First-principles data

According to MACE-MPA-0 (machine-learned potential), CO6Sn2 [C222, no. 21] (remark: doubtful: it relaxed to a cell whose proportions differ from the given one's by over 8%; without LO-TO splitting) has a highest optical phonon frequency at Γ of 943 cm^-1. At the SevenNet-0 (machine-learned potential) level, AuInPd [P6_3/mmc, no. 194] (remark: without LO-TO splitting) shows a highest optical phonon frequency at Γ of 149 cm^-1. At the PBE+D3(BJ) level, MoSeTe [P6_3mc, no. 186] (+1.6% biaxial strain parallel to (0001), zero out-of-plane strain) (remark: without LO-TO splitting) shows a highest optical phonon frequency at Γ of 317 cm^-1. According to vdW-DF-C09, SSe2Sn3 [P-3m1, no. 164] (P = 4.5 GPa) (remark: without LO-TO splitting) has a highest optical phonon frequency at Γ of 223 cm^-1. At the Stillinger-Weber (force field) level, Hg2SeTe [P-4m2, no. 115] (sheared by +5.4% between the [110] and [001] axes) (remark: without LO-TO splitting) shows a highest optical phonon frequency at Γ of 205 cm^-1. At the PET-OMat-S (machine-learned potential) level, Ti8Ge7C [F-43m] (remark: without LO-TO splitting) shows a highest optical phonon frequency at Γ of 578 cm^-1. According to DFT (PBEsol), L12 trinickel silicide (remark: without LO-TO splitting) has a highest optical phonon frequency at Γ of 337 cm^-1. According to SevenNet-l3i5 (machine-learned potential), Cr3Pt [P6_3/mmc, no. 194] (remark: without LO-TO splitting) has a highest optical phonon frequency at Γ of 303 cm^-1.